Simulation summary

AlB2-type TiB2 (P6/mmm), neutral boron vacancy (V_B), 24-atom cell, Ti-rich growth conditions
functional: PBE
E_f: 1.96 eV

InAlPSb (Pmm2), neutral Al-on-In antisite, 32-atom cell, from the pure elements
functional: PBEsol
E_f: -0.36 eV

Al2GaScO6 (R3), neutral aluminum vacancy (V_Al) (site 1 of 2), 40 atoms per supercell, pure elements as reference
functional: MACE-MPA-0 (machine-learned potential)
E_f: 10.75 eV

ordered Sn0.25Ge0.25Si0.5O2 (C2), neutral oxygen vacancy (V_O) (site 3 of 4), 24 atoms per supercell, pure elements as reference
functional: MACE-MPA-0 (machine-learned potential)
E_f: 4.13 eV